[PBEsol] CuPt-ordered Ga2AsSb [R3m], -1.5% uniaxial strain along [0001] (remark: doubtful): density of states within about 0.2 eV of the Fermi level = 0.025 states/eV per atom